BaMgS2 in Pmmn by WC => CBM effective mass 0.48 m_0
MgPt5Ga in P4/mmm, neutral Pt vacancy (12-fold site), 28-atom cell, from the pure elements by GGA-PBEsol => E_f 1.1 eV
TiGa2 in I41/amd, (001) surface, 18.1 Å film by OFR2 (remark: doubtful: it includes the strain energy of another functional's geometry) => surface formation energy 1.4 J/m2
ZrTaC2 in C2/m by BLYP => electronic DOS in a window of about ±0.2 eV centered on the Fermi energy 0.277 states/eV per atom
Cd3HgS3Se in Cm, (010) surface, 10.4 Å film by MACE-MPA-0 (machine-learned potential) => surface formation energy 0.2 J/m2
HfZrMoIr in F-43m, (110) surface, 6.9 Å film by r²SCAN => electronic DOS in a window of about ±0.2 eV centered on the Fermi energy 1.090 states/eV per atom
Mn4AlC2As in P-6m2, (11-20) surface, 5.8 Å film by HISS => computed band gap 0.0 eV
orthorhombic CdSe2Te2Zn3 in Amm2, Sb_Te (next to 2 Cd and 2 Zn), site fraction 1/8 by GGA-PBEsol => ΔE_sub 1.5 eV
orthorhombic BiGaO3 in Pmc21, v_O^{0} (site 3 of 3), vs. pure elements, 30 atoms/cell by r²SCAN => E_f 4.2 eV
cubic AuMoTi2 in Fm-3m, (110) face, 8.9 Å thick by HISS => work function Φ 4.7 eV
Au7In6Sn2 in R3, Zn substituting for In (11-fold site), 1 in 12 by GGA-PBEsol => ΔE_sub 0.0 eV
CaSn2O3 in Pnma, sheet, 1 layer by r2SCAN+D3(BJ) => ionization energy 5.1 eV